Within GFN1-xTB (tight binding), B<sub>2</sub>AsP (P-4m2) is found to have a mean atomic volume of 12.5 Å^3/atom. Within r2SCAN meta-GGA, a neutral Ga vacancy (site 2 of 3) in Ba<sub>2</sub>Pt<sub>3</sub>PdGa<sub>4</sub> (C222) (vs. pure elements, 30 atoms/cell) is found to have a ΔE<sub>f</sub> of 1.41 eV. Ta<sub>3</sub>GeSi<sub>5</sub>(001) surface (C2) (d<sub>slab</sub> = 19.8 Å) was studied in DFT (PBEsol), where its N(E) within ~0.2 eV of E<sub>F</sub> equals 0.548 states/eV per atom. Within HSE06 hybrid DFT, LaCu<sub>2</sub>Zn<sub>4</sub>(101) surface (I4/mmm) (d<sub>slab</sub> = 8.0 Å) (remark: doubtful: it includes the strain energy of another functional's geometry) is found to have a surface energy σ of 1.30 J/m2.